DFT results

[r²SCAN+U] pyroxmangite (manganese(II) metasilicate) (#2), (01-1) facet, top layer O (out of MnSiO4), then Mn, O, MnSiO3 (out of MnSiO4), O, MnSi, MnO2, 2 O, MnSi2O2, O, MnO3 and MnSi2, from the bulk band edges: IP = 6.2 eV
[r2SCAN] LaNi3In6 (Pmmn), (001) surface, ending in half a plane of La over 2 In and, on the other side, ending in half a plane of La over In: averaged surface energy E_surf = 1.08 J/m^2, average isotropic surface stress (positive = tensile) = 0.9 N/m
[r²SCAN with HSE06 band edges] Y2ZnS4 (Pnma), Mg on Y's site, site 4a at 0 0 0, in the growth that favours it most: formation energy at the VBM for charge state +3 = 0.40 eV, formation energy at the VBM for charge state +2 = 1.02 eV, formation energy at the VBM for charge state +1 = 1.62 eV, formation energy at the VBM for charge state 0 = 1.38 eV, formation energy at the VBM for charge state -1 = 1.85 eV
[r²SCAN with HSE06 band edges] MgBeSe2 (#122), nitrogen at the selenium position (NSe) (remark: further charges may be stable): number of unpaired electrons in the 0 charge state = 1, number of unpaired electrons in the -1 charge state = 0.00
[RPA+ on HSE06's orbitals] Si (elemental silicon), sodium hopping between interstitial positions, diamond-cubic, 1+ charge state: three-dimensional diffusion barrier = 1.19 eV
[r2SCAN] Cu3Au-type Mn3Ge, isolated Al solute atom (remark: it replaces Ge; with a chemical potential of -0.48 eV for the replaced atom): solution energy relative to the elemental solute = -0.55 eV
[r²SCAN with HSE06 band edges] majindeite (Mg2Mo3O8), oxygen self-interstitial (O(i)), growth conditions most conducive to defect formation (remark: further charges may be stable): formation energy at the VBM for charge state 0 = 3.71 eV, formation energy at the VBM for charge state -1 = 4.89 eV, formation energy at the VBM for charge state -2 = 6.47 eV
[PBE0] w-aluminium nitride, oxygen-titanium pair (ON–TiAl): association energy (O(N)^+ + Ti(Al)^+ -> (O(N)–Ti(Al))^2+, positive if bound) = -0.76 eV, association energy (O(N)^+ + Ti(Al)^0 -> (O(N)–Ti(Al))^+, positive if bound) = 0.30 eV, association energy (O(N)^+ + Ti(Al)^- -> (O(N)–Ti(Al))^0, positive if bound) = 1.21 eV, association energy (O(N)^0 + Ti(Al)^- -> (O(N)–Ti(Al))^-, positive if bound) = 1.23 eV
[r2SCAN] YCo2Al10 (#63), (110) facet, top layer a half layer of Al, then 2 Al: averaged surface energy E_surf = 1.45 J/m^2, average isotropic surface stress (positive = tensile) = 2.2 N/m
[HSE06] ordered Mg0.5Hg0.5SnAs2 (#82), (110) facet, top layer HgSnAs2, then MgSnAs2, from the bulk band edges: IP = 5.4 eV
[r²SCAN with HSE06 band edges] ordered Sc0.125Ga0.875N (#8), gallium vacancy (VGa), 4b site (0.34, 0.25, 0.17), under growth conditions most favorable to the defect (remark: further charges may be stable): formation energy at the VBM for charge state +3 = 3.46 eV, formation energy at the VBM for charge state +2 = 4.80 eV, formation energy at the VBM for charge state +1 = 5.96 eV, formation energy at the VBM for charge state 0 = 7.11 eV, formation energy at the VBM for charge state -1 = 8.73 eV, formation energy at the VBM for charge state -2 = 10.68 eV
[HSE06] Li2TaNbO6 (R3), F on O's site, site 9b at 0.05 0.34 0.78 (remark: further charges may be stable): 300 K emission peak width (FWHM) for capture of a VBM hole by the 0 charge state = 0.60 eV